Calculated properties

1. Si(100)-(2×1), with one H on each dimer atom, reaction Mo(MeCp)(CO)2(NO) → MoC8H7NO3* (in which the surface's Si-Si bond parts; Mo(MeCp)(CO)2(NO) = dicarbonyl(methylcyclopentadienyl)(nitrosyl)molybdenum), 1.18 nm² cell: HSE06-D3(BJ)//r2SCAN+rVV10 (remark: r2SCAN+rVV10 missed its lab check on barriers; a higher saddle may lie on the way) activation barrier from the adsorbed state 2.66 eV, TS energy relative to separated reactants 1.96 eV
2. amorphous Si3N4 with 4.3 NH2 and 4.3 NH per nm², reaction Ru(PhEt)(Et-chd) → Ru(PhEt)* + Et-chd (Ru(PhEt)(Et-chd) = (1-ethyl-1,4-cyclohexadiene)(ethylbenzene)ruthenium) at a full inhibitor layer of acetic acid (bound by AcOH + NH2* → C2H3O2* + NH3; 4.3 per nm²), less one molecule per cell,, 1.16 nm² cell: optB88-vdW//r2SCAN+rVV10 (remark: not checked against measurements; crowded by its periodic images; from a constrained structure, not a true saddle; its edge-sharing tetrahedra may be unusually reactive; one patch of a glass that a learned potential made; the slab has a lower form) activation barrier from the adsorbed state 2.00 eV
3. amorphous SiO2 with 4.1 OH per nm², etch step (*O)2Si(OH)2 + HF(g) → (*O)2SiF(OH) + H2O(g) (HF replacing OH, with a neighbouring group of the surface as the proton's relay), at a site where one Si atom starts bonded to O at 1.60, O at 1.63, O at 1.64, O at 1.64 Å, 1.45 nm² cell: rev-vdW-DF2//r2SCAN+rVV10 (remark: r2SCAN+rVV10 missed its lab check on barriers; one patch of a glass that a learned potential made; one site of one small amorphous model; the surface is metastable, as it has a lower form) activation energy from the adsorbed state 0.87 eV, TS energy relative to separated reactants 0.13 eV, backward barrier from the adsorbed product state 0.33 eV
4. a-HfO2 (6.7 OH/nm²), reaction C6H15OSi* + H* → C6H16OSi at a full inhibitor layer of butyl(dimethylamino)dimethylsilane (bound by SiMe2(nBu)(NMe2) + H* → SiC6H15* + C2H7N; 2.5 per nm²), 1.19 nm² cell: rev-vdW-DF2//r2SCAN+rVV10 (remark: r2SCAN+rVV10 missed its lab check on layers' densities and losses; crowded by its periodic images; one patch of a glass that a learned potential made) barrier height 0.39 eV
5. molybdenum (110) surface with an ordered (2×1) oxygen adlayer in three-fold hollows at half-monolayer coverage, reaction BuSH → SBu* + H* (by S-H scission, on the surface's metal atoms; BuSH = butanethiol), 1.12 nm² cell: r2SCAN+rVV10 (remark: this method missed its lab check on barriers) activation barrier from the adsorbed state 0.36 eV, TS energy relative to separated reactants -1.09 eV
6. fluorine-passivated Si0.5Ge0.5(100)-2×1 surface with a single F bonded to every dimer atom, etch step (*GeF)(*Si)2SiF + HF(g) → (*Si)2SiF2 + *GeHF (HF breaking the Si-Ge dimer bond), at the Si that starts bonded to F at 1.60, Si at 2.35, Si at 2.36 and Ge at 2.47 Å, whose 2.47 Å bond breaks, 1.22 nm² cell: HSE06-D3(BJ)//r2SCAN+rVV10 (remark: r2SCAN+rVV10 missed its lab check on barriers; one random arrangement of the alloy) activation energy from the adsorbed state 1.36 eV, barrier height relative to the separated reactants 0.99 eV, reverse activation energy 2.50 eV
7. a-Al2O3 (7.2 OH/nm²), reaction O-H* + Mo(NtBu)2(NMe2)2 → O-Mo(NtBu)2(NMe2)* + HNMe2 (Mo(NtBu)2(NMe2)2 = bis(tert-butylimido)bis(dimethylamido)molybdenum) at a full inhibitor layer of butylphosphonic acid (bound by BuPO3H2 + OH* → PC4H10O3* + H2O; 5.4 per nm²), 1.11 nm² cell: ωB97M-V//r2SCAN+rVV10 (remark: not checked against measurements; crowded by its periodic images; from a constrained structure, not a true saddle; one patch of a glass that a learned potential made; the reference layer relaxed to a lower form; the slab has a lower form) activation barrier from the adsorbed state 17.66 eV
8. Ge(100)-(2×1):H with one H per dimer atom, etch step (*Ge)GeF3 + HF(g) + HF(g) → *GeH + GeF4(g) + HF(g) (HF breaking the last Ge-Ge back bond, with a second HF as the proton's relay; once the site has reacted with 2 HF), 1.28 nm² cell: rev-vdW-DF2//r2SCAN+rVV10 (remark: r2SCAN+rVV10 missed its lab check on barriers; a barrierless path may exist; other bonds change too; the products lie above the transition state; the saddle covers only part of the step) activation energy from the adsorbed state 1.53 eV, barrier height relative to the separated reactants 0.77 eV